Simulation summary

Hf3TiO8 in I-42m, neutral F interstitial, 24-atom cell, from the pure elements; DFT-PBEsol; defect formation enthalpy ΔHf: 0.7 eV
LaAlO3 in I4/mcm, neutral Al vacancy, 40-atom cell, from the pure elements; DFT-PBE; defect formation enthalpy ΔHf: 11.7 eV
ZrTa4C5 in C2/m, neutral Ta-site vacancy (V_Ta) (site 1 of 2), 30-atom cell, μi = μi(pure element); MACE-MPA-0 (machine-learned potential); defect formation enthalpy ΔHf: 4.2 eV
alpha-PbO2-type GeO2, neutral Ge-site vacancy (V_Ge), 24-atom supercell, O-rich conditions; DFT-PBEsol (remark: doubtful); defect formation enthalpy ΔHf: 6.0 eV
fluorite-type PtAl2 in Fm-3m, neutral interstitial C atom (C_i), 24-atom supercell, Pt-rich conditions; MACE-MPA-0 (machine-learned potential); defect formation enthalpy ΔHf: 2.8 eV
TiRu2Al in P4/mmm, neutral Ru-site vacancy (V_Ru), 32-atom cell, μi = μi(pure element); DFT-PBEsol; defect formation enthalpy ΔHf: 2.4 eV
In5GaN6 in P3m1, neutral N-site vacancy (V_N) (site 6 of 6), 36-atom cell, μi = μi(pure element); vdW-DF-C09 (remark: doubtful: it includes the strain energy of another functional's geometry); defect formation enthalpy ΔHf: 2.1 eV
Mg3Sb2 in P-3m1, neutral F interstitial, 30-atom cell, Mg-rich; SevenNet-0 (machine-learned potential); defect formation enthalpy ΔHf: -4.0 eV
ordered Ga0.6Al0.4Sb in Cm, neutral Al-on-Ga antisite defect (Al_Ga) (site 3 of 3), 30-atom cell, μi = μi(pure element); LAK (remark: doubtful: it includes the strain energy of another functional's geometry); defect formation enthalpy ΔHf: 0.1 eV
wurtzite AlAs in P63mc, neutral interstitial Cu atom (Cu_i), 36-atom supercell, Al-rich conditions; DFT-PBEsol; defect formation enthalpy ΔHf: 1.8 eV
NbWSe4 in P-6m2, neutral Se-site vacancy (V_Se) (next to 3 Nb), 24-atom cell, μi = μi(pure element); PET-OMat-S (machine-learned potential) (remark: doubtful: it includes the strain energy of another functional's geometry); defect formation enthalpy ΔHf: 2.3 eV
ordered BiSbSe0.5Te2.5 in Cm, neutral Bi-on-Sb antisite defect (Bi_Sb) (next to 6 Te), 30-atom cell, μi = μi(pure element); DFT (LDA) (remark: doubtful: it includes the strain energy of another functional's geometry); defect formation enthalpy ΔHf: -0.2 eV
V in Im-3m, neutral interstitial vanadium, 32-atom cell, μi = μi(pure element); DFT (r2SCAN) (remark: doubtful); defect formation enthalpy ΔHf: 3.9 eV
rutile SnO2 in P42/mnm, neutral F interstitial, 24-atom cell, Sn-rich; DFT-PBEsol; defect formation enthalpy ΔHf: 1.2 eV
trigonal Se in P3221, neutral interstitial Se (Se_i), 27-atom cell, μi = μi(pure element); DFT-PBEsol (remark: doubtful); defect formation enthalpy ΔHf: 2.2 eV
A15 V3Ir, neutral vanadium-site vacancy (v_V), 32-atom supercell, V-rich conditions; DFT (r2SCAN); defect formation enthalpy ΔHf: 3.4 eV
TiVO4 in Pc, neutral interstitial O (O_i), 36-atom cell, μi = μi(pure element); DFT-PBE; defect formation enthalpy ΔHf: 2.1 eV
PdAl2 in Fm-3m, neutral N interstitial, 48-atom cell, Al-rich; DFT-PBEsol (remark: doubtful); defect formation enthalpy ΔHf: 0.6 eV
InGaSb2 in Cm, neutral Sb-on-In antisite, 36-atom cell, from the pure elements; DFT-PBE (remark: doubtful: it includes the strain energy of another functional's geometry); defect formation enthalpy ΔHf: 0.4 eV
ordered Sn0.25Ge0.25Si0.5O2 in Cmm2, neutral O-site vacancy (V_O) (next to 1 Ge and 2 Si), 24-atom cell, μi = μi(pure element); SevenNet-0 (machine-learned potential); defect formation enthalpy ΔHf: 4.2 eV
TiIrO4 in Cmmm, neutral Ti-site vacancy (V_Ti), 24-atom cell, μi = μi(pure element); DFT (LDA) (remark: doubtful); defect formation enthalpy ΔHf: 10.0 eV
ordered Zr0.5Ti0.5Si2 in F222, neutral Si-site vacancy (V_Si) (next to 9 Si, 3 Ti and 2 Zr), 36-atom cell, μi = μi(pure element); DFT-PBE; defect formation enthalpy ΔHf: 2.1 eV
Cd4S2SeTe in Pm, neutral Se-on-Te antisite, 32-atom cell, from the pure elements; DFT-PBEsol; defect formation enthalpy ΔHf: -0.5 eV
InGaNAs in P3m1, neutral N-site vacancy (V_N), 36-atom cell, μi = μi(pure element); MACE-MPA-0 (machine-learned potential); defect formation enthalpy ΔHf: 0.9 eV